Computed values

Q: What does WC give for In4Co (space group I4/mmm)?
A: The volume is 22 Å³ per atom.

Q: What does SOGGA11 give for RbMgH2F (space group P4/mmm) (+2.25% uniaxial strain along [110], other dimensions held) (remark: without LO-TO splitting)?
A: The highest zone-center phonon is 804 cm⁻¹.

Task: estimate the TM result for WNbC2 (space group R3m).
Answer: density of states within about 0.2 eV of the Fermi level 0.364 states/eV per atom and mean Fermi velocity 4.955 10⁵ m/s

Task: estimate the HSE06 result for tetragonal Li4OBr2 (space group I4/mmm).
Answer: lattice constant a 3.900 Å, lattice constant c 13.84 Å, density 3.212 g/cm³, mean distance to the nearest neighbour 2.151 Å, shortest distance from Li to its first shell of neighbours 1.875 Å and longest distance from Li to its first shell of neighbours 1.950 Å